First-principles data

* alpha-Al2O3 [R-3c], C on Al's site next to a vacancy of O, net spin 0 μB at charge +1 and 1 μB at charge 0, in a metastable form at charge +1: HISS (remark: it has rearranged away from the named sites; one charge is never the lowest (negative U); such values missed their lab check) E(q = +1, Req of q = 0) − E(q = +1, Req of q = +1) 1.90 eV, Huang–Rhys factor S for relaxation in charge state +1 from the geometry of charge state 0 25, effective vibrational energy ħΩ of the charge +1 state along the +1/0 configuration coordinate 72 meV, E(q = 0, Req of q = +1) − E(q = 0, Req of q = 0) 1.88 eV, Huang–Rhys factor S for relaxation in charge state 0 from the geometry of charge state +1 26, effective vibrational energy ħΩ of the charge 0 state along the +1/0 configuration coordinate 66 meV